{"formula": "ZrNb2CN2", "sg": "I4/mmm", "xc": "DFT (PBEsol)", "D(E) averaged from about 0.2 eV below to about 0.2 eV above E_F [states/eV per atom]": 0.399}
{"formula": "AgPb3", "sg": "Fm-3m", "xc": "r2SCAN meta-GGA", "D(E) averaged from about 0.4 eV below to about 0.4 eV above E_F [states/eV per atom]": 0.581}
{"formula": "YbH2", "sg": "Pnma", "case": "(110) surface, 7.4 Å film", "xc": "r2SCAN meta-GGA", "remark": "4f levels left out", "conduction band minimum below the vacuum level [eV]": 1.61}
{"formula": "WGeSi", "sg": "I4mm", "xc": "DFT (PBE)", "lattice parameter a [Å]": 3.286, "lattice constant c [Å]": 8.081}